Crystal; Space group; Case; Functional; Result; measured
Ti2ZrN3; Immm, No. 71; (001) surface plane, thickness t = 4.6 Å; PET-OMAD-S (machine-learned potential); surface energy γ 3.31 J/m²; -
GeBiSbTe4; R3m, No. 160; -; rev-vdW-DF2; calculated E_gap 0.34 eV; GeBiSbTe4 (trigonal, R-3m): band gap = 0.2 eV